gaseous GaH2(PH3), name: dihydrido(phosphine)gallium / binary-encounter-Bethe (BEB) theory on G0W0 levels//ωB97X-D3(BJ) (remark: not checked against measurements) / electron energy at the ionization cross section maximum 60 eV
A-type La2O3, vanadium replacing La, spin magnetic moments of 0 and 1 μB in charge states +2 and +1, respectively / HISS (remark: from an extrapolated curve; such barriers missed their lab check, and real ones can be far lower) / classical activation energy for electron capture at charge +2, from the CC diagram 0.58 eV
reaction Hf(MeCp)2(CH3)* → Hf(MeCp)(CH3)* + (MeCp)* on Si-terminated HfSi(210) (axes b < c < a) / harmonic transition-state theory on rev-vdW-DF2 (remark: this method missed its lab check on barriers) / log10 k_fwd (s⁻¹) at 200 °C 9.2 / log10 k_fwd (s⁻¹) at 300 °C 9.8 / log10 k_fwd (s⁻¹) at 400 °C 10.3 / log10 kb (s⁻¹ per site, unit coverages) at 300 °C 5.5
BAs (space group F-43m), Ge on As's site at the As core of the 90° Shockley partial, Burgers vector 1/6⟨112⟩, line along ⟨110⟩, glide plane (111), core structure: glide set, with the double-period reconstruction, one defect per 13.5 Å of line / r2SCAN (remark: this method missed its lab check in Si; the clean core has a lower form, which was corrected for; includes the potential of a charged line, which depends on the cell) / segregation energy to the dislocation with EF at VBM + 0.11 eV, sign chosen so that positive means attraction 1.14 eV / segregation energy to the dislocation with EF at VBM + 0.54 eV, sign chosen so that positive means attraction 1.14 eV
amorphous Ga-Zn oxide (Ga:Zn = 2:1), Ga atom (with a share of the trapped electrons; neighbours O at 1.91, 1.95 and 2.05 Å; nearest metal Zn at 2.39 Å; 2.9 Å from the defect) at interstitial H (charge -1; as a hydroxyl; nearest metals Ga at 2.4 Å, Ga at 2.6 Å, Ga at 2.9 Å, Zn at 3.0 Å and Ga at 3.1 Å) / LAK on r²SCAN geometries (remark: such values missed their lab check; a learned potential made the glass; metals trap two of the electrons) / nuclear quadrupole coupling constant C_Q of ⁷¹Ga -29.8 MHz / quadrupolar asymmetry parameter ηQ 0.71
bare (100)-oriented copper surface, surface Cu atom (bonded to 8 Cu, and to N of the adsorbate; 0.1 Å above the adsorbate-free surface's top heavy atom; one of 2 alike) beside intact adsorbed NH2, 0.99 nm⁻² coverage / r²SCAN ΔSCF on r²SCAN+rVV10 geometries / Cu 2p3/2 core-level binding energy relative to EF (calibrated against one experimental peak) 932.38 eV / binding energy offset of the copper 2p3/2 photoemission peak from the substrate's own peak -0.43 eV / initial-state contribution to the substrate-referenced copper 2p3/2 binding-energy shift -0.34 eV / final-state component of the Cu 2p3/2 CLS (referenced to the substrate line) -0.09 eV
Si(CH3)3(N(C(CH3)(NCH3))(CH3))/Ni(111) / rev-vdW-DF2 (remark: this method missed its lab check on binding energies) / Gibbs adsorption energy within the harmonic approximation at 200 °C and 10 Pa 0.22 eV / Gibbs adsorption energy within the harmonic approximation at 300 °C and 10 Pa 0.57 eV / Gibbs adsorption energy within the harmonic approximation at 400 °C and 10 Pa 0.93 eV
the aqueous cleavage of the Si-N bond of SiF3-NHSiH3 (a cluster model of silicon nitride) by F⁻, 2 further explicit waters, etchant at 1 mol/L, associative path / LC-ωPBE-D3(BJ)/SMD//B3LYP-D4 (remark: this method missed its lab check; in ωB97M-V/SMD it lies below a neighboring minimum, so is no barrier from that side) / ΔG‡(TS2) with respect to the separated reactants for Si–O bond formation at 25 °C -2.5 kJ/mol
wurtzite GaN, defect pair of B replacing Ga and Li in an interstitial position, charge +1, Cs symmetry, local vibrational mode: the highest of 9 / HSE06 at r²SCAN's lattice / harm. freq. 876 cm^-1
amorphous La2Si2O7 network, reaction Si-O + NH3 → Si-NH2 + H-O of one molecule with one Si-O bond, attack on Si with 4 O ligands, at one bond of length 1.63 Å selected for a low TS, leaving O attached to 1 Si and 2 La at 100° and 130° relative to the bond / transition-state theory on r²SCAN+rVV10 (remark: not checked against measurements; a learned potential made the glass; other bonds change too; the highest of 3 saddles; includes the molecule's move from another atom, where it may react more easily; rough, as the saddle's unstable mode wasn't resolved; no tunnelling or back reaction) / lg A at 25 °C (prefactor A in s⁻¹, incl. ZPVE contribution) 13.2 / lg A at 400 °C (prefactor A in s⁻¹, incl. ZPVE contribution) 12.8 / lg A at 900 °C (prefactor A in s⁻¹, incl. ZPVE contribution) 12.8
In-Ga-O in the amorphous phase (In:Ga at. ratio 1:5), In atom (neighbours O at 2.11, 2.14, 2.16, 2.24, 2.34 and 2.36 Å; nearest metal Ga at 3.14 Å; 3.28 Å from the defect) at interstitial H (charge +1; as a hydroxyl; nearest metals Ga at 2.3 Å, Ga at 2.5 Å, In at 2.8 Å, Ga at 2.8 Å and In at 3.3 Å) / r2SCAN (remark: such values missed their lab check, which had only other elements; a learned potential made the glass; includes a lasting rearrangement of the glass) / quadrupole coupling constant C_Q of ¹¹⁵In 248 MHz / quadrupolar asymmetry parameter ηQ 0.76
one Ca atom on a perfect, vacancy-free 1T-ZrS2 ML sheet (freestanding) / rev-vdW-DF2 on r²SCAN+rVV10 geometries (remark: not checked against measurements; may not be converged; assumes that the spin changes freely) / penetration barrier through the sheet from the landing site 4.37 eV